## MoI2 adsorbed on Mo(110) with an N precoverage of 10.7 nm⁻², 1.12 nm² cell
optB88-vdW//rev-vdW-DF2 results
remark: the same calculation in rev-vdW-DF2 missed its lab check on clean surfaces; the surface itself rearranges; a bond is so stretched that an adsorbate may be little more than its pieces; an adsorbed state may be short-lived; the layer has a lower arrangement that the search missed
change in E_ads with respect to the pristine surface (positive = less strongly bound): 0.51 eV

## CH3CH2O adsorbed on the Ru(0001) surface with 1.9 preadsorbed Cp ligands per nm², 1.59 nm² cell
r²SCAN+rVV10//rev-vdW-DF2 results
remark: the same calculation in rev-vdW-DF2 missed its lab check on clean surfaces; the clean surface's cell may differ in width
change in E_ads with respect to the pristine surface (positive = less strongly bound): 0.23 eV